Computed values

Q: What does optB88-vdW//r2SCAN+rVV10 give for the reaction Mo(NMe2)4 → C8H23MoN4* + H* (by C-H scission; Mo(NMe2)4 = tetrakis(dimethylamido)molybdenum) at a full inhibitor layer of acetylacetone (enol) (bound by Hacac → C5H7O2* + ½ H2; 3.3 per nm²) on bare Mo(110) (1.54 nm² cell) (remark: not checked against measurements; a product has no bond to the surface, and might desorb)?
A: The reaction energy (from the separated reactants to the adsorbed products) is 0.09 eV.

Task: estimate the RPBE//rev-vdW-DF2 result for the reaction Ru(cyclo[CCH2CH2CHCHCH2CH2CH])(CH2CHCH2)2* → Ru(CH2CHCH2)2* + cyclo[CCH2CH2CHCHCH2CH2CH]* on Ru(0001) (remark: this method puts whole depositions too far uphill).
Answer: reaction energy (each species adsorbed separately) -0.51 eV